Computed values

Compound; Space group; System; Method; Fraction of the mode's kinetic energy on a Ga atom 1.89 Å from the defect's N atom; Fraction of the mode's kinetic energy on a Ga atom 2.03 Å from the defect's N atom; Fractional contribution of a nearby gallium atom to the kinetic energy of the mode (lesser of 2 such contributions); Angle between the c axis and the displacement of the other of the two N atoms in the defect [degrees]
wurtzite GaN; P63mc; interstitial N next to interstitial N, charge 0, C1 symmetry, local vibrational mode: the 6th highest of 7 found about its light atoms, shared by the defect's N and N, in a phonon gap; DFT (r2SCAN); 0.04; 0.03; 0.03; 46